Simulation summary

1. KHgScSe3 (Cmcm): DFT-HSE06 theoretical band gap Eg 2.15 eV